DFT results

Compound, Symmetry, Case, Method, Remark, Result
alpha-Ge, -, "In-vacancy complex, at the measured lattice, charge -2, spin 1/2, about C2h symmetry, nucleus: Ge with 4 Ge at 2.44 to 2.45 Å, 4.13 Å from the atom with the most spin, mean of 4 alike, the lower in isotropic coupling's size of 2 such", r2SCAN on HSE06 geometries, probably depends on the cell's size; sensitive to the k-mesh, spin density integrated over the atom's Voronoi cell 0.019 electrons
diamond cubic Si, Fd-3m, "substitutional Bi impurity complexed with a substitutional Au impurity, charge +1, spin 3/2, about C3v symmetry, nucleus: Si with 3 Si at 2.34 Å and 1 Au at 2.41 Å, 2.41 Å from the atom with the most spin, mean of 3 alike", PBEsol on HSE06 geometries, the ground state is unsure; not a gapped ground state in this method, spin density integrated over the atom's Voronoi cell 0.228 electrons
cubic Y2O3, Ia-3, "Si on Y's site, charge 0, spin 1/2, on the Y site with 6 O at a mean 2.28 Å, about C1 symmetry, nucleus: Y with 6 O at 2.22 to 2.75 Å, 3.9 Å from the atom with the most spin", r2SCAN on HSE06 geometries, this charge is never the stable one, spin density integrated over the atom's Voronoi cell 0.212 electrons
monoclinic HfO2, P21/c, "substitutional Pd on the Hf site, charge +2, spin 1, about C1 symmetry, nucleus: Pd with 6 O at 1.94 to 2.10 Å, part of the defect, 2.0 Å from the atom with the most spin", r2SCAN on HSE06 geometries, -, spin density integrated over the atom's Voronoi cell 0.117 electrons
4H-SiC, -, "substitutional vanadium on the Si site complexed with substitutional F on the C site, 4H polytype, charge 0, spin 1, on the hexagonal site of Si and the quasi-cubic site of C, about Cs symmetry, nucleus: Si with 4 C at 1.85 to 1.91 Å, 3.09 Å from the atom with the most spin, mean of 2 alike", PBEsol on HSE06 geometries, -, spin density integrated over the atom's Voronoi cell 0.019 electrons
zinc-blende SiGe, F-43m, "Ag on Si's site, an ordered alloy, charge +1, spin 1, about Cs symmetry, nucleus: Si with 4 Ge at 2.37 to 2.40 Å, 4.72 Å from the atom with the most spin, mean of 2 alike", HSE06 hybrid DFT, -, spin density integrated over the atom's Voronoi cell 0.036 electrons; atomic s spin population ρs (PAW sphere) 0.001 electrons; p-projected spin magnetization within the atom's PAW sphere 0.010 electrons; integrated d spin density inside the atomic PAW sphere 0.003 electrons
monoclinic ZrO2, -, "substitutional Ta on the Zr site, charge 0, spin 1/2, about C1 symmetry, nucleus: Ta with 7 O at 2.01 to 2.23 Å, part of the defect and with the most spin", HSE06 hybrid DFT, -, spin density integrated over the atom's Voronoi cell 0.664 electrons; atomic s spin population ρs (PAW sphere) 0.078 electrons; p-projected spin magnetization within the atom's PAW sphere 0.002 electrons; integrated d spin density inside the atomic PAW sphere 0.657 electrons; atomic f spin population ρf (PAW sphere) 0.001 electrons
zincblende GaP, F-43m, "substitutional Si on the P site, charge 0, spin 1/2, about Cs symmetry, nucleus: P with 4 Ga at 2.34 to 2.37 Å, 3.91 Å from the atom with the most spin", DD-PBE0 on HSE06 geometries, probably depends on the cell's size; sensitive to the k-mesh, spin density integrated over the atom's Voronoi cell 0.025 electrons
wurtzite GaN, P63mc, "Cd on Ga's site next to Mn on Ga's site, charge +1, spin 1, about Cs symmetry, nucleus: Cd with 4 N at 2.15 to 2.28 Å, part of the defect, 3.24 Å from the atom with the most spin", r2SCAN on HSE06 geometries, -, spin density integrated over the atom's Voronoi cell 0.005 electrons
w-AlN, -, "N-site vacancy complexed with substitutional Zr on the Al site, charge 0, spin 1, about Cs symmetry, nucleus: Zr with 4 N at 2.10 to 2.86 Å, part of the defect and with the most spin", PBEsol on HSE06 geometries, -, spin density integrated over the atom's Voronoi cell 0.733 electrons
wurtzite ZnO, P63mc, "substitutional Pd on the Zn site, charge +1, spin 3/2, about C3v symmetry, nucleus: Pd with 4 O at 2.03 to 2.06 Å, part of the defect and with the most spin", PBEsol on HSE06 geometries, -, spin density integrated over the atom's Voronoi cell 1.508 electrons
β-Ga2O3, C2/m, "substitutional Se on the O site, charge +1, spin 1/2, on the O site with 3 Ga at a mean 1.91 Å, about C1 symmetry, nucleus: Se with 3 Ga at 2.32 to 2.51 Å and 1 O at 2.56 Å, part of the defect and with the most spin", HSE06 hybrid DFT, this charge is never the stable one, spin density integrated over the atom's Voronoi cell 0.558 electrons; atomic s spin population ρs (PAW sphere) 0.017 electrons; p-projected spin magnetization within the atom's PAW sphere 0.385 electrons; integrated d spin density inside the atomic PAW sphere 0.001 electrons
beta-Si3N4, P63/m, "Ag on Si's site, charge -2, spin 1/2, about Cs symmetry, nucleus: Si with 4 N at 1.65 to 1.76 Å, 3.14 Å from the atom with the most spin, mean of 2 alike", DD-PBE0 on HSE06 geometries, -, spin density integrated over the atom's Voronoi cell 0.005 electrons
HfZrO4, Pc, "substitutional F on the O site complexed with substitutional F on the O site, polar orthorhombic phase, Hf and Zr in alternate (001) planes, charge +1, spin 1/2, on the O site with 1 Hf and 2 Zr at a mean 2.11 Å and the O site with 2 Hf and 1 Zr at a mean 2.11 Å, about C1 symmetry, nucleus: Zr with 5 O at 2.13 to 2.22 Å and 2 F at 2.18 to 2.33 Å, with the most spin", DD-PBE0 on HSE06 geometries, this charge is never the stable one, spin density integrated over the atom's Voronoi cell 0.516 electrons
rutile SnO2, -, "H interstitial complexed with substitutional Ga on the Sn site, charge +1, spin 1/2, about C1 symmetry, nucleus: Sn with 6 O at 2.03 to 2.22 Å, 4.9 Å from the atom with the most spin", PBEsol on HSE06 geometries, -, spin density integrated over the atom's Voronoi cell 0.000 electrons
α-Al2O3, R-3c, "Pd on Al's site, charge -2, spin 1/2, about C1 symmetry, nucleus: Pd with 6 O at 2.07 to 2.43 Å, part of the defect and with the most spin", DD-PBE0 on HSE06 geometries, -, spin density integrated over the atom's Voronoi cell 0.811 electrons
HfSiO4, I41/amd, "substitutional Ti on the Hf site complexed with substitutional P on the Si site, charge -2, spin 1/2, about C1 symmetry, nucleus: Hf with 8 O at 2.10 to 2.30 Å, 3.65 Å from the atom with the most spin", DD-PBE0 on HSE06 geometries, -, spin density integrated over the atom's Voronoi cell 0.003 electrons
rutile TiO2, P42/mnm, "substitutional Ru on the Ti site, charge +2, spin 1, about C2 symmetry, nucleus: Ti with 6 O at 1.89 to 2.13 Å, 3.66 Å from the atom with the most spin, mean of 2 alike", DD-PBE0 on HSE06 geometries, -, spin density integrated over the atom's Voronoi cell 0.007 electrons
zinc-blende GaAs, F-43m, "Au on Ga's site, charge +1, spin 3/2, about C3v symmetry, nucleus: As with 4 Ga at 2.45 to 2.46 Å, 6.21 Å from the atom with the most spin, mean of 3 alike", HSE06 hybrid DFT, the ground state is unsure, spin density integrated over the atom's Voronoi cell 0.036 electrons; atomic s spin population ρs (PAW sphere) 0.002 electrons; p-projected spin magnetization within the atom's PAW sphere 0.020 electrons
cubic In2O3, -, "substitutional Cr on the In site, charge +2, spin 1/2, on the In site with 6 O at a mean 2.19 Å, about C2 symmetry, nucleus: Cr with 6 O at 1.73 to 2.24 Å, part of the defect and with the most spin", HSE06 hybrid DFT, -, spin density integrated over the atom's Voronoi cell 1.172 electrons; atomic s spin population ρs (PAW sphere) 0.011 electrons; p-projected spin magnetization within the atom's PAW sphere 0.009 electrons; integrated d spin density inside the atomic PAW sphere 1.158 electrons